## Tl2HgIn2Cl6 (No. 2)
r2SCAN+rVV10 results
computed min. direct gap (incl. SOC): 2.01 eV